First-principles data

formula  space group  system  functional  lowest q = 0 optical phonon frequency ν_opt (minus sign if imaginary) [cm^-1]
InGa5BP7  R3m  at the lattice parameters of InGa5BAs7  PET-OMAD-S (machine-learned potential)  40.04